Compound & Space group & Method & Result \\
\hline
intermetallic BaIn$_{6}$Ga$_{2}$ & P4/mmm, tetragonal & r2SCAN & 400–700 nm absorption cross section per volume of a sphere in water in the small-particle limit 8.3 μm²/μm³; 700–1350 nm absorption cross section per volume of a sphere in water in the small-particle limit 2.4 μm²/μm³ \\
FeNiB (iron nickel boride) & Pnma, orthorhombic & r2SCAN & density of electronic states at ε$_{F}$ 0.38 per eV per atom \\
AgPuBr$_{4}$ (silver plutonium bromide) & C2/m, monoclinic & r2SCAN+rVV10 & magnetic moment per atom 0.0 μ_B/atom \\
La2MnPt6B & R-3m & r2SCAN & electron occupation of the 5d subshell per platinum atom 8.9; barycentre of the filled part of the Pt 5d band referenced to the Fermi energy -3.44 eV; electron occupation of the 2p subshell per boron atom 2.7; barycentre of the filled part of the B 2p band referenced to the Fermi energy -5.33 eV \\